Computed values

Calculations on a surface O atom (bonded to 2 H and Al; donating an H bond to O; 0.3 Å below the adsorbate-free surface's top heavy atom) beside reacted SiMe3Cl (split into C3H9Si (on O) and Cl (on Al)) on hydroxylated α-Al2O3(0001) surface with 5.1 terminal and 5.1 bridging OH groups per nm² (coverage 0.73 × 10¹⁴ cm⁻²) with r2SCAN+rVV10 (remark: other products may be lower) yield a shortest O-H bond distance of 0.97 Å, a largest bonded O–H distance of 1.02 Å, a length of the O–Al bond of 1.92 Å and a H-bond distance between its own H and the accepting O atom of 1.57 Å.